Formula & System & Functional & Result \\
\hline
the gas-phase oxidative addition Ru(acac)2(CO) + HCl → RuH(acac)2Cl(CO) & acac: acetylacetonate & ωB97X-D3(BJ) & Hirshfeld atomic charge on ruthenium in reactant 1 0.49 e; length of the reacting Cl–H bond in the second reactant 1.28 Å; Cl–H Mayer bond order in the second reactant (reacting bond) 0.99; Cl Hirshfeld charge (reactant 2) -0.13 e \\
gas-phase reaction Ru(cymene) + Si(OH)4 → RuH(OSi(OH)3)(cymene) & second reactant: a molecular model of a silanol, in a model with no Si-H; surface modeled: silica; cymene: p-cymene & ωB97X-V & Hirshfeld atomic charge on ruthenium in reactant 1 0.19 e \\